Calculations on a Te-on-Sb substitution (TeSb) in Al₄As₃Sb (Pmm2) (substitution level 1/4) with PBE+D3(BJ) (remark: doubtful) yield a net μ_spin per cell of 0.000 μ_B and a maximum local spin moment of 0.000 μ_B.

With DFT (LDA), we obtain for the (010) surface of FeCo2Pt (C2/m) (5.2 Å film) a work function Φ of 4.90 eV.

With GFN1-xTB (tight binding), we obtain for Al substituting for Si (site 4 of 5) in Ge3Si5 (R3m) (1 in 20) a calculated occupied-unoccupied gap of 0.000 eV.

With DFT (r2SCAN), we obtain for the PbCdSSe (112̄0) surface (R3m) (6.1 Å thick) a calculated electronic band gap of 1.89 eV.